compound  symmetry  case  method  remark  result
tetragonal BaAgPS₄  I4̄, tetragonal  -  BLYP  -  hole mass (harmonic mean over directions) 2.207 m_e
Na5NpO6  C2/m  +0.75% biaxial strain in the (100) plane  r²SCAN+D3(BJ)+SOC  doubtful  hole mass (harmonic mean over directions) 6.383 m_e
trigonal BaVAsO₆  P3̄1m, trigonal  -  DFT (r2SCAN)  -  hole mass (harmonic mean over directions) 1.380 m_e; energy relative to the P312 order -15.90 meV/atom
monoclinic InGaAl₆As₈  Cm, monoclinic  -  DFT-PBEsol  -  hole mass (harmonic mean over directions) 0.218 m_e
orthorhombic Zn₇S₃Se₄  Imm2, orthorhombic  ε_biax = +0.5% in the (001) plane  DFT-PBEsol  -  hole mass (harmonic mean over directions) 0.303 m_e; energy relative to the unstrained cell 0.184 meV/atom; mean in-plane stress, positive in tension 0.419 GPa
orthorhombic PbAl₂HfO₆  Amm2, orthorhombic  -  DFT (r2SCAN)  doubtful  hole mass (harmonic mean over directions) 1.216 m_e
tetragonal AuGaS₂  I4̄2d, tetragonal  -  DFT (r2SCAN)  -  hole mass (harmonic mean over directions) 0.193 m_e
triclinic C₃₀H₃₆Br₂N₂O₄  P1̄, triclinic  -  vdW-DF2  -  hole mass (harmonic mean over directions) 3.522 m_e
NaCaScF6  P3  -  DFT (r2SCAN)  doubtful  hole mass (harmonic mean over directions) 4.659 m_e
urea phase IV (CH₄N₂O)  -  -  TASK  -  hole mass (harmonic mean over directions) 3.142 m_e
trigonal BaRhO₆I  P312, trigonal  at 5 GPa  DFT-PBEsol  doubtful: two programs disagree under PBEsol  hole mass (harmonic mean over directions) 2.289 m_e
trigonal In₃AlP₃As  P3m1, trigonal  -  r²SCAN+D4  -  hole mass (harmonic mean over directions) 0.226 m_e
cubic Cs₂LiIrO₆  Fm3̄m, cubic  -  DFT-PBEsol  doubtful  hole mass (harmonic mean over directions) 6.185 m_e
trigonal Cd₃HgSSe₃  P3m1, trigonal  -  DFT (r2SCAN)  -  hole mass (harmonic mean over directions) 0.187 m_e; shear modulus (Hill average) 14.78 GPa; Young's modulus (Hill average) 40.57 GPa; elastic constant C11 73.98 GPa; elastic constant C12 45.64 GPa
rhombohedral AgF₂H  R3̄m, rhombohedral  (0001) plane strained biaxially by +2%, remaining dimensions unchanged  DFT-PBEsol  doubtful  hole mass (harmonic mean over directions) 4.993 m_e
hexagonal CsSrCO₃F  P6̄m2, hexagonal  ε_biax = -2% in the (112̄0) plane  hybrid DFT (HSE06)  doubtful  hole mass (harmonic mean over directions) 2.151 m_e